DFT-r2SCAN run on Ca4GeSi (space group Cmmm) finished: ρ_calc = 2.04 g cm⁻³, formation energy ΔEcp relative to the most competing phases = 179 meV per atom, energy of cohesion = 3.27 eV/atom, total density of states (TDOS) at EF = 0.02 per eV per atom
r²SCAN+rVV10 run on BH₄P (space group Pmma) finished: ρ_calc = 1.27 g cm⁻³, formation energy ΔEcp relative to the most competing phases = -3 meV per atom, energy of cohesion = 3.37 eV/atom
DFT-r2SCAN run on Be4Si11H21 (space group P-1) finished: ρ_calc = 1.10 g cm⁻³, formation energy ΔEcp relative to the most competing phases = 46 meV per atom, energy of cohesion = 3.20 eV/atom
r²SCAN+rVV10 run on hafnium oxysulfide (HfOS) (space group Pnma) finished: ρ_calc = 8.76 g cm⁻³, formation energy ΔEcp relative to the most competing phases = 140 meV per atom, energy of cohesion = 6.92 eV/atom
DFT-r2SCAN run on CoNbPb (space group F4̄3m) finished: ρ_calc = 10.95 g cm⁻³, formation energy ΔEcp relative to the most competing phases = 121 meV per atom, energy of cohesion = 4.62 eV/atom
HSE06+D3 run on tantalum carbosulfide (Ta₂CS₂) (space group P3m1) finished: ρ_calc = 9.80 g cm⁻³, formation energy ΔEcp relative to the most competing phases = -33 meV per atom
DFT-r2SCAN run on N₄TaZr₃ (space group R3̄m) finished: ρ_calc = 9.10 g cm⁻³, formation energy ΔEcp relative to the most competing phases = 98 meV per atom, energy of cohesion = 7.23 eV/atom, total density of states (TDOS) at EF = 0.34 per eV per atom
DFT-r2SCAN run on lithium niobate-type zinc metagermanate finished: ρ_calc = 6.52 g cm⁻³, energy of cohesion = 4.47 eV/atom